{"formula": "rhombohedral ordered Sn0.25Ge0.75", "sg": "R-3m, No. 166", "case": "silicon atom occupying a tin lattice site (SiSn), substitution level 1/8", "xc": "PBEsol", "density of states within about 0.4 eV of the Fermi level [states/eV per atom]": 0.081}
{"formula": "trigonal strontium platinum boride SrPt2B", "sg": "P3212, No. 153", "case": "aluminum atom occupying a boron lattice site (AlB), substitution level 1/9", "xc": "r²SCAN+SOC", "density of states within about 0.4 eV of the Fermi level [states/eV per atom]": 0.353}
{"formula": "ScHf2Cu9", "sg": "C2/m", "xc": "OFR2", "density of states within about 0.4 eV of the Fermi level [states/eV per atom]": 0.798}
{"formula": "Nb14MoIn", "sg": "P4/mmm", "case": "Ta substituting for Nb (site 2 of 5), 1 in 28", "xc": "r²SCAN-L", "density of states within about 0.4 eV of the Fermi level [states/eV per atom]": 1.101}
{"formula": "L21 HfAu2In", "case": "cadmium atom occupying an indium lattice site (CdIn), substitution level 1/8", "xc": "SCAN+rVV10", "density of states within about 0.4 eV of the Fermi level [states/eV per atom]": 0.267}
{"formula": "tetragonal rhodium cobalt antimonide Rh2CoSb", "sg": "I4/mmm, No. 139", "case": "nickel atom occupying a cobalt lattice site (NiCo), substitution level 1/8", "xc": "r2SCAN", "density of states within about 0.4 eV of the Fermi level [states/eV per atom]": 0.378, "spin polarisation near the Fermi level [%]": -12.30, "net spin moment of the cell [μB]": 17.36, "largest spin moment on one atom [μB]": 1.999}
{"formula": "monoclinic Sc6As4TeS", "sg": "C2/m, No. 12", "xc": "LDA", "density of states within about 0.4 eV of the Fermi level [states/eV per atom]": 0.333, "energy of mixing from Sc3As2S and Sc3As2Te in the Immm structure [meV/atom]": 5.341}
{"formula": "monoclinic titanium tantalum niobium carbide TiTa3NbC5", "sg": "Cm, No. 8", "case": "neutral tantalum-site vacancy (VTa) (site 3 of 3), 30-atom host supercell", "xc": "HSE06", "density of states within about 0.4 eV of the Fermi level [states/eV per atom]": 0.209}